ZnInGaO4 (R3m), Au on Ga's site, ordered model, neutral / HSE06 / on-site force constant of Au (softest direction): 7.7 eV/Å² / on-site force constant of Au (intermediate direction): 32.0 eV/Å² / on-site force constant of Au (stiffest direction): 39.4 eV/Å²